Task: estimate the PBEsol on r2SCAN geometries result for an added Y atom in a-AlN (charge +3, Fermi level at the gap centre, ⟨lowest-energy site⟩ averaged over the simulation cells) (remark: not checked against measurements; a learned potential made the glass).
Answer: solution energy with bulk yttrium as the reference state -0.20 eV and insertion energy relative to an isolated Y atom -4.81 eV

Task: estimate the PBEsol on rescaled r2SCAN geometries result for B trapped at a vacancy in Zr [#194] (6-fold Zr-coordinated B, including the cost of creating the vacancy, α-rhombohedral B reference state) (remark: not checked against measurements; a site further from the vacancy may bind it more).
Answer: energy of solution ΔE_sol (ZPE not included) 1.77 eV

Q: What does PBEsol on r2SCAN geometries give for Cd(Au) in AuAl2 [#225] (chemical potentials bounded by the elemental phases or spontaneous vacancy formation, competing compounds not considered) (remark: not checked against measurements)?
A: The dissolution energy of Cd from bulk Cd (Au-rich) is 2.12 eV and the dissolution energy of Cd from bulk Cd (Al-rich) is 0.77 eV.

Q: What does r2SCAN give for Be on C's site in Ta2C [P-3m1] (rich limits set by the pure elements or spontaneous vacancies, ignoring other compounds) (remark: not checked against measurements)?
A: The dissolution energy of Be from bulk Be (Ta-rich) is 1.23 eV and the dissolution energy of Be from bulk Be (C-rich) is 3.42 eV.